First-principles data

Within r²SCAN, BiCl3 in P6_3/m is found to have a magnetization M of 0.00 μB/atom.

orthoferrite YbFeO3 was studied in r²SCAN+U (remark: the magnetic order is undecided), where its magnetization M equals 0.20 μB/atom. Experimentally, it has a saturation moment per atom of 0.009 μB (orthoferrite, in a saturating field, weak ferromagnetic moment of canted antiferromagnet).

Within r²SCAN, LiBe2AlF8 in C2/m is found to have a volumetric mass density of 2.61 g cm⁻³, a decomposition energy (negative if stable) of 52 meV per atom and a cohesive energy per atom of 5.18 eV atom⁻¹.

CrTiO4 in Pmmm was studied in r²SCAN+U, where its enthalpy of formation equals -2.64 eV atom⁻¹.

Within r²SCAN, V2O5 in Cc is found to have a volumetric mass density of 2.27 g cm⁻³, a decomposition energy (negative if stable) of 45 meV per atom and a cohesive energy per atom of 5.80 eV atom⁻¹. Experimentally, V2O5 (Pmmn) has a density of 3.4 g/cm³ (given as relative density). Experimentally, V2O5 (orthorhombic, Pmmn) has a cohesive energy of 3802 kJ/mol (atomization energy at 0 K).

Within r²SCAN+U, Mn2PdF6 in P4_2/mnm is found to have a largest local moment of 4.22 μ_B, a saturation magnetisation μ_0M_s of 0.00 T and an energetic preference for ferromagnetism over the lowest-lying alternative ordering of -63 meV per magnetic atom.

Within r²SCAN+U, CaCoF5 in C2/c is found to have a maximum altermagnetic splitting ΔE_max of 0.18 eV, an average AM spin splitting of 0.026 eV and an E(lowest non-altermagnetic order) − E(lowest altermagnetic order) of -0.5 meV per magnetic atom.

K4HgAs2 in R-3m was studied in HSE, where its calculated minimum vertical gap between the valence and conduction bands equals 1.43 eV.

NaSi2BO6 in C2 was studied in HSE, where its calculated minimum vertical gap between the valence and conduction bands equals 6.87 eV.

CaLuRh2In2 in P2_1/m was studied in r²SCAN, where its volumetric mass density equals 8.56 g cm⁻³, its decomposition energy (negative if stable) equals 61 meV per atom, its cohesive energy per atom equals 4.40 eV atom⁻¹ and its total DOS at the Fermi energy equals 0.50 per eV per atom.

BaSrHf2Te6 in P2_1/m was studied in r²SCAN+rVV10, where its volume equals 32.4 Å^3/atom.

Na2Pd3O4 in Immm was studied in HSE, where its calculated band gap equals 1.97 eV.

CaNiGe in Pnma was studied in GGA-PBE, where its volume equals 18.2 Å^3/atom.

Within r²SCAN, tetragonal PbTiO3 is found to have a G-modulus of 44 GPa and an E-modulus of 110 GPa. As measured, PbTiO3 (P4mm) has a Young's modulus of 81 GPa (298 K).

Within r²SCAN, LiCo2Se2 in P-3m1 is found to have an enthalpy of formation of -0.47 eV atom⁻¹.

Within r²SCAN, t-ZrO2 is found to have a r2SCAN electronic dielectric constant of 5.07. Measurements on it find an electronic permittivity of 4.9 (tetragonal, average over directions).